Simulation summary

We ran r2SCAN on a titanium-on-niobium substitution (Ti$_{\mathrm{Nb}}$) (site 3 of 3) in tetragonal Nb$_{7}$Au (P4/mmm, no. 123) (1/28 substitution) and found that its DOS near E$_{F}$ (about ±0.4 eV) is 0.855 states/eV per atom.

When a neutral antimony vacancy (V$_{\mathrm{Sb}}$) (site 1 of 2) in trigonal GaAl$_{5}$As$_{4}$Sb$_{2}$ (P3m1, no. 156) (48-atom simulation cell) is calculated with r²SCAN+rVV10 (remark: doubtful), the M$_{tot}$ per cell is 1 μ_B and the largest single-site spin moment (m$_{max}$) is 0.146 μ_B.